Simulation summary

Experiment gives unstrained TiN (cubic, Fm-3m) a shear modulus of 192 GPa, a Young's modulus of 370 GPa and a Poisson's ratio of 0.19. Calculations on cubic TiN (titanium(III) nitride) [Fm-3m] (on the lattice of ZrN) with PET-OMat-S (machine-learned potential) yield a Hill shear modulus of 64.35 GPa, a Hill Young's modulus E$_H$ of 155.8 GPa, a C11 of 120.7 GPa, a C12 of 74.29 GPa, a C44 of 123.5 GPa and a Hill-averaged Poisson ratio of 0.211.

Calculations on layered perovskite MgRb$_2$F$_4$ with SevenNet-0+D3(BJ) (machine-learned potential) yield an atomic volume of 16.5 Å³/atom.

Calculations on tetragonal Cu$_2$Ag$_2$PF [P4mm] with PBE+rVV10L yield a calculated bandgap of 0.00 eV.

With DFT-PBE, we obtain for vacancy-ordered double perovskite potassium hexachlorotitanate(IV) a calculated smallest direct gap of 2.117 eV.

With DFT (LDA), we obtain for WMoO4 [P-6m2] (-1% biaxial strain in the (0001) plane) a hole effective mass m$_h$* harmonically averaged over directions of 0.481 m₀, an E$_{strained}$ − E$_{unstrained}$ of 5.406 meV/atom and a ⟨σ$_∥$⟩ (tension positive) of -7.735 GPa.

With DFT-PBEsol, we obtain for monoclinic SnAl$_4$O$_8$ [C2/m] (-0.75% biaxial strain in the (001) plane) a longest center-to-vertex distance in the Al coordination polyhedron of 2.018 Å and an ε$_⊥$ (normal to the (001) plane) of 0.468 %.

Calculations on CeTi2Ge2Sb [P4mm] with MACE-MPA-0 (machine-learned potential) yield an atomic volume of 21.4 Å³/atom.

With DFT (r2SCAN), we obtain for orthorhombic Ag$_3$InO$_2$ [Cmme] a heat of formation of -0.24 eV atom⁻¹.

With LAK, we obtain for SrInAl2As [P3m1] an average DOS within approximately ±0.2 eV of the Fermi level of 0.339 states/eV per atom.

With DFT (r2SCAN), we obtain for trigonal ZnPbSe$_2$ [P3m1] (at 2 GPa) an atomic volume of 28.4 Å³/atom.

Calculations on monoclinic ordered Ga$_{0.25}$Al$_{0.75}$As [Cc] with PET-OMAD-S (machine-learned potential) yield a heat of formation of -0.40 eV atom⁻¹.

With GFN1-xTB (tight binding), we obtain for Sn3Si7 [R3m] (+0.75% biaxial strain in the (0001) plane) an E$_{strained}$ − E$_{unstrained}$ of 0.884 meV/atom and a ⟨σ$_∥$⟩ (tension positive) of 0.846 GPa.